Calculated properties

DFT (PBEsol) run on hydroxylated α-cristobalite SiO2(101) (single silanols, 4.9 OH/nm²), band of the Si-O stretch of OH bonded to Hf and Si (mixed with the torsion of OH bonded to Si; 2 modes per cell) at the reacting site before the step Hf-O-H* + Hf(NMe2)4 → Hf-O-Hf(NMe2)3* + HNMe2 (earlier: HfCl4 binds at O-H and loses Cl as HCl, then H2O replaces the grafted group's Cl with OH, releasing HCl (three times)), 1.6 nm² cell finished: mean length of the stretching bonds = 1.679 Å